Zr5NbB3C2 (space group C2/m) was studied in HSE06, where its density of states within about 0.4 eV of the Fermi level equals 0.264 states/eV per atom and its energy of mixing from Zr5NbC5 and Zr5NbB5 in the C2/m structure equals -40.64 meV/atom.
As1 Te2 Y3 (space group P-3m1, #164) was studied in TM, where its density of states within about 0.4 eV of the Fermi level equals 0.491 states/eV per atom.